Calculated properties

At the GGA-PBE level, trigonal CsLiSO in P3m1, No. 156 shows a calculated minimum direct energy gap of 1.026 eV. At the HSE06@PBE level, trigonal ordered In0.5Al0.5N in P3m1, No. 156 (ε_[0001] = -0.5%, uniaxial) shows a calculated minimum direct energy gap of 2.095 eV. In experiments on In0.5Al0.5N (alloy, wurtzite, P63mc), the optical gap is 2.56 eV (film, sputtered on sapphire, degenerate n-type 10^20-10^21 cm-3, Burstein-Moss shifted).